## Cu2ZrBr6 (Cm, #8)
DFT-HSE06 results
calculated smallest direct band-gap energy E_g,dir: 3.04 eV